ZnSnO3 [R32], at 15 GPa
functional: PBEsol
volume change: -7.213 %